Calculated properties

DFT (LDA) predicts that the monoclinic gallium(III) sulfide (0 1 0) surface (film 12.6 angstroms in thickness) has an electron affinity of 4.70 eV. DFT (PBEsol) gives the LiNbS₃ (112̄0) surface (R3c, #161) (film 9.5 angstroms in thickness) an electron affinity of 5.23 eV.